Computed values

crystal  symmetry  case  method  remark  result
MoO2  R3m  -  optB88-vdW  -  lowest optical phonon at the zone centre (negative if imaginary) 461.7 cm⁻¹
Li2TeIBr5  Cm  +2% uniaxial strain along [100], other dimensions held  r2SCAN+D3(BJ)  -  energy relative to the unstrained cell 1.358 meV/atom; uniaxial stress, positive in tension 0.727 GPa
Mo4GaC2As  P-6m2, no. 187  -  DFT (r2SCAN)  -  density of states within about 0.2 eV of the Fermi level 0.589 states/eV per atom
ZnCdS2  Pmc21, no. 26  -  hybrid DFT (HSE06)  doubtful: it includes the strain energy of another functional's geometry  energy of mixing from CdS and ZnS in the P63mc structure 10.75 meV/atom
BeAg2SiTe4  I-42m, no. 121  -  DFT-PBEsol  -  bulk modulus 53 GPa
zinc-blende aluminum monophosphide  -  uniaxially strained by +3.6% along [111], zero transverse strain  DFT (LDA)  -  energy relative to the unstrained cell 13.47 meV/atom; uniaxial stress, positive in tension 5.859 GPa
HfV4Mo3  P4/mmm, no. 123  -  hybrid DFT (HSE06)  -  density of states within about 0.2 eV of the Fermi level 0.923 states/eV per atom
BeCdGe2As4  I-4, no. 82  -2% strain applied along the [001] axis  DSH+SOC  -  calculated band gap 0.95 eV
K2CaTa2O7  I4/mmm  -  DFT (LDA)  -  mean electronic relative permittivity 4.226; long-wavelength refractive index (mean over directions) 2.056; birefringence (extraordinary less ordinary index) -0.138
FrCoF6  R-3  -  hybrid DFT (HSE06)  -  calculated band gap 2.93 eV
In3BP3Sb  Amm2, no. 38  -  r2SCAN+SOC  -  formation energy -0.13 eV per atom
Mg2SiO4  Fd-3m  +3% uniaxial strain along [111], other dimensions held  DFT (r2SCAN)  -  mean distance to the nearest neighbour 1.790 Å; shortest distance from Si to its first shell of neighbours 1.674 Å; longest distance from Si to its first shell of neighbours 1.680 Å
lutetium orthoniobate  F-43m, no. 216  -  DFT-PBEsol  -  formation energy -2.98 eV per atom
SbAs3N4O4  P1, no. 1  -  r2SCAN+D4  doubtful: it includes the strain energy of another functional's geometry  formation energy -0.21 eV per atom
Hf3MoN4  Pmm2  -  HSE03+SOC  -  density of states within about 0.2 eV of the Fermi level 0.305 states/eV per atom
Zr8AlIn  P4/m, no. 83  -  DFT (LDA)  -  volume 20.8 Å³ per atom
TiMn2O6  P-31m, no. 162  -  DFT (r2SCAN)  not the ground state  volume 9.5 Å³ per atom
Nb5Ni  Cmmm  +1% biaxial strain in the (001) plane  hybrid DFT (HSE06)  -  density of states within about 0.2 eV of the Fermi level 0.712 states/eV per atom; energy relative to the unstrained cell 3.391 meV/atom; mean in-plane stress, positive in tension 3.191 GPa
Rb2Ag2TiSe4  C222, no. 21  at the lattice parameters of K2Ag2TiSe4  DFT (r2SCAN)  -  lowest optical phonon at the zone centre (negative if imaginary) 31.43 cm⁻¹; mean electronic relative permittivity 5.152; long-wavelength refractive index (mean over directions) 2.270
GaAl4PSb4  R3m, no. 160  -  MS-PBEl  -  formation energy -0.23 eV per atom
BaSrCu2P2  P-3m1  -  PBEsol+D3(BJ)  -  volume 20.5 Å³ per atom
RhCo4  R-3m, no. 166  -  DFT (LDA)  -  net magnetic moment 1.36 μB per atom
PbSi7C8  P-4m2  -  DFT (r2SCAN)  without LO-TO splitting  highest zone-center phonon frequency 924 cm⁻¹
Rh3Zn  P4/mmm, no. 123  at the lattice parameters of Cu3Zn  hybrid DFT (HSE06)  -  calculated band gap 0.00 eV